Calculated properties

single Ru atom adsorbed on Cu(111), non-reacted adsorption configuration / RPBE (remark: the same calculation in r2SCAN+rVV10 missed its lab check) / Eb = E_slab + E_atom − E_slab+atom 2.73 eV
a single Ir adatom on bare AlN(10-10), unreacted with the surface / rev-vdW-DF2 (remark: the same calculation in r2SCAN+rVV10 missed its lab check) / Eb = E_slab + E_atom − E_slab+atom 4.04 eV
single W adatom on W(110), with half a layer of O in threefold hollows (2×1), reactive adsorption included / RPBE (remark: the same calculation in r2SCAN+rVV10 missed its lab check; it reacts with the surface, and a lower structure may well be missing) / Eb = E_slab + E_atom − E_slab+atom 5.46 eV
a single Al adatom on Ru(0001), with a quarter layer of O in hcp hollows (2×2), unreacted with the surface / r2SCAN+rVV10 (remark: this method missed its lab check; the slab's magnetism may be an artefact) / Eb = E_slab + E_atom − E_slab+atom 4.10 eV
single Rh adatom on Si(100)-(2×1), with one OH and one H on each dimer, and every OH on the same side of the row, reactive adsorption included / rev-vdW-DF2 (remark: the same calculation in r2SCAN+rVV10 missed its lab check; may include a change of the surface itself; an atom lies within the surface; it reacts with the surface, and a lower structure may well be missing) / Eb = E_slab + E_atom − E_slab+atom 5.21 eV
a single Mo adatom on α-cristobalite SiO2(101) with 4.9 Si-CH3 per nm², unreacted with the surface / r2SCAN+rVV10 (remark: this method missed its lab check; rests on an intact structure that is metastable against reacting with the surface) / Eb = E_slab + E_atom − E_slab+atom 0.24 eV
single Ru adatom on β-Si3N4(10-10) with 4.5 NH2 and 4.5 NH per nm², non-reacted adsorption configuration / HSE06+D3(BJ)//r2SCAN+rVV10 (remark: the same calculation in r2SCAN+rVV10 missed its lab check; may include a change of the surface itself; rests on an intact structure that is metastable against reacting with the surface) / Eb = E_slab + E_atom − E_slab+atom 1.41 eV
single Bi atom adsorbed on graphene, non-reacted adsorption configuration / rev-vdW-DF2 (remark: the same calculation in r2SCAN+rVV10 missed its lab check) / Eb = E_slab + E_atom − E_slab+atom 0.19 eV
a single Pt adatom on bare monoclinic HfO2(-111), unreacted with the surface / HSE06+D3(BJ)//r2SCAN+rVV10 (remark: the same calculation in r2SCAN+rVV10 missed its lab check; rests on an intact structure that is metastable against reacting with the surface; a lower structure may have been missed) / Eb = E_slab + E_atom − E_slab+atom 2.78 eV
single Ti adatom on 4H-SiC(0001), with one H on each top Si atom, reactive adsorption included / HSE06+D3(BJ)//r2SCAN+rVV10 (remark: the same calculation in r2SCAN+rVV10 missed its lab check; it reacts with the surface, and a lower structure may well be missing) / Eb = E_slab + E_atom − E_slab+atom 1.45 eV
isolated Pt adatom on O-terminated TiN(111) (a full O monolayer in place of the next N layer), non-reacted adsorption configuration / r2SCAN+rVV10 (remark: this method missed its lab check; rests on an intact structure that is metastable against reacting with the surface; an idealized termination) / Eb = E_slab + E_atom − E_slab+atom 1.79 eV
single adatom of Co on a one-layer-thick MoSe2 sheet, non-reacted adsorption configuration / r2SCAN+rVV10 (remark: this method missed its lab check) / Eb = E_slab + E_atom − E_slab+atom 1.99 eV